First-principles data

Cu3Nb2O8 (P-1), (001) surface, 11.5 Å film | DFT-r2SCAN (remark: not the ground state) | net magnetization 0.23 Bohr magnetons per atom
hexagonal Sc₂Co₃Al (P6₃/mmc) | MACE-MPA-0 (machine-learned potential) | volume per atom 14.2 Å^3/atom
trigonal ScZr₃Zn₈ (P3m1), neutral Zn antisite on the Zr site (next to 3 Sc, 12 Zn and 1 Zr), 36-atom cell, chemical potentials of the pure elements | r2SCAN+D3(BJ) | E_form 0.26 eV
monoclinic Nb₂NiGe₂ (C2/m), (100)-oriented surface, film thickness 8.6 Å | DFT-PBEsol | calculated energy band gap 0.00 eV
tetragonal Rh₄NiZnIn₂ (P4/mmm) | DFT-HSE06 (remark: doubtful: it includes the strain energy of another functional's geometry) | formation enthalpy -0.53 eV/atom
tetragonal CaZnSi₂N₄ (I4̄) | DFT-HSE06 (remark: doubtful) | hole effective mass mh* harmonically averaged over directions 3.109 mₑ
TiCrCo2 (P4/mmm), neutral Co-on-Ti antisite, 32-atom cell | PBEsol+DMFT | max. long-lived d moment (PM state) 3.070 μ_B | instantaneous d-shell moment (maximum over sites) 3.430 μ_B
tetragonal Ru₂PtCuAl₂ (P4/mmm) | vdW-DF-cx | density of states within about 0.2 eV of the Fermi energy 0.930 states/eV per atom